First-principles data

At the DFT (PBEsol) level, orthorhombic LiTiWO5 in Amm2 shows a formation energy of -2.51 eV/atom. According to PET-MAD-S 1.6 (machine-learned potential), orthorhombic ordered Sc0.75Al0.25N in Cmmm has a formation energy of -1.97 eV/atom. According to MACE-MPA-0 (machine-learned potential), monoclinic GeHfO4 in P2_1/c has a formation energy of -2.68 eV/atom. At the PBE+SOC level, tetragonal NaLiTe in P4/nmm shows a formation energy of -1.00 eV/atom.